Computed values

* La2YScO6 (Cm), (010) surface, d_slab = 5.6 Å: LDA E_vac − E_CBM 1.6 eV
* ordered Hg0.25Zn0.75S (Cm), (010) surface, d_slab = 5.8 Å: LAK E_vac − E_CBM 3.7 eV
* HfSSe (P3m1), 2D sheet, 3-layer-thick film: LDA (remark: doubtful) E_vac − E_CBM 5.6 eV
* H2P2ZrO6 (P-3m1), sheet, 2 layers: rVV10 E_vac − E_CBM 2.3 eV
* ordered Al0.5Ga0.5N (P-4m2), (100) surface, d_slab = 14.1 Å: r²SCAN E_vac − E_CBM 3.3 eV
* ferroelectric LiNbO3, (11-20) surface, d_slab = 5.1 Å: HSE06@PBE E_vac − E_CBM 2.0 eV [experiment: LiNbO3 (R3c): electron affinity = 1.5 eV]
* zinc-blende GaN (F-43m), (110) surface, 11.1 Å film: PBE E_vac − E_CBM 4.1 eV [experiment: GaN (P63mc): electron affinity = 4.06 eV (approximate)]
* Ba2Ag2PBi (P-6m2), (11-20) surface, 7.1 Å film: r2SCAN+D3(BJ) E_vac − E_CBM 3.5 eV
* GeSSe, sheet: RPBE (remark: doubtful) E_vac − E_CBM 5.7 eV
* CdZnTe2 (Cm), (010) surface, 8.8 Å film: PBE E_vac − E_CBM 3.6 eV
* MgZnSe2 (R3m), (11-20) surface, 8.2 Å film: PBE0@PBE E_vac − E_CBM 3.1 eV
* LiVF4 (I41/a), (110) surface, 3.4 Å film: PBEsol E_vac − E_CBM 4.9 eV
* BiSb3Te6 (Pm), sheet, 1 layer: r2SCAN+rVV10 E_vac − E_CBM 4.2 eV
* ordered ZrSTe0.25Se0.75, 2D sheet: PBE E_vac − E_CBM 5.1 eV
* ZnSiN2 (R3m), (11-20) surface, d_slab = 6.2 Å: PW91 E_vac − E_CBM 4.1 eV
* BN (P-6m2), 2D sheet, 4-layer-thick film: r2SCAN+rVV10 (remark: doubtful) E_vac − E_CBM 1.2 eV [experiment: BN (cubic, F-43m): electron affinity = -0.3 eV]